Calculated properties

At the r²SCAN level, Cd2 Mg2 Se5 Te3 Zn4 (Pm) shows a hole eff. mass (directional harmonic avg.) of 0.362 m₀ and an energy of mixing ΔE_mix (reference states: MgCdZn2Te4 and MgCdZn2Se4, both in space group R3m) of 35.50 meV per atom. According to r²SCAN, Ag2 Hg1 S4 Si1 (Pmn21) has a hole eff. mass (directional harmonic avg.) of 0.867 m₀. According to r²SCAN, Au1 Br2 Na1 (R-3m) (remark: doubtful) has a hole eff. mass (directional harmonic avg.) of 1.632 m₀. According to r²SCAN, At1 Ba1 Na1 O6 Sr1 (F-43m) (remark: doubtful) has a hole eff. mass (directional harmonic avg.) of 1.539 m₀. At the GGA-PBEsol level, As1 Cu1 Li1 Na1 (Ama2) (remark: doubtful: the gap is so narrow that the bands may be inverted) shows a hole eff. mass (directional harmonic avg.) of 0.395 m₀. At the r²SCAN level, Ba2 H1 I1 O1 (C2/m) shows a hole eff. mass (directional harmonic avg.) of 2.329 m₀. At the DFT-LDA level, ZrHf2Se3S3 (Cm) shows a hole eff. mass (directional harmonic avg.) of 0.606 m₀. According to GGA-PBEsol, Mo2 N4 Na8 O1 S3 (P1) (remark: doubtful) has a hole eff. mass (directional harmonic avg.) of 4.729 m₀. According to GGA-PBEsol, Ba1 O6 Pt1 Te1 (P312) has a hole eff. mass (directional harmonic avg.) of 3.151 m₀, a modulus of rigidity (Hill average) of 39.38 GPa, a Young's modulus E in the Hill approximation of 104.5 GPa, an elastic stiffness coefficient c11 of 194.4 GPa and an elastic stiffness coefficient c12 of 106.4 GPa. According to r²SCAN, Na1 Sb1 Se2 (C2/m) (remark: doubtful) has a hole eff. mass (directional harmonic avg.) of 0.900 m₀. According to MS2, Cd1 Cs1 Li1 Te2 (I-4m2) has a hole eff. mass (directional harmonic avg.) of 0.521 m₀. According to vdW-DF-C09, Ag1 Ba1 S2 Sc1 Se1 (Cmcm) has a hole eff. mass (directional harmonic avg.) of 0.524 m₀.